surface-hydroxylated m-HfO2(-111) (2.3 OH_t and 2.3 OH_br per nm²), C atom (bonded to H, 2 C and Zr; one of 5 alike) of intact adsorbed ZrCp(NMe2)3, coverage 0.76 × 10¹⁴ cm⁻² by PBEsol ΔSCF on r2SCAN+rVV10 geometries (remark: not checked against measurements) => core-level C 1s binding-energy shift (relative to C bonded to H, 2 C and Zr in gaseous ZrCp(NMe2)3) 0.14 eV
α-cristobalite SiO2(101) slab with single (Q3) silanols at a coverage of 4.9 nm⁻², C atom (in C9H27N3Sn; bonded to H, 2 C and Sn) of reacted Sn(iPr)(NMe2)3 (turned into C9H27N3Sn (with H2 from the slab, on O)), coverage 0.61 × 10¹⁴ cm⁻² by r2SCAN ΔSCF on r2SCAN+rVV10 geometries (remark: not checked against measurements; other products may be lower) => core-level C 1s binding-energy shift (relative to C bonded to H, 2 C and Sn in gaseous Sn(iPr)(NMe2)3) 0.48 eV, initial-state part of the C 1s shift (relative to C bonded to H, 2 C and Sn in gaseous Sn(iPr)(NMe2)3) 1.08 eV, final-state (screening) part of the C 1s shift (relative to C bonded to H, 2 C and Sn in gaseous Sn(iPr)(NMe2)3) -0.60 eV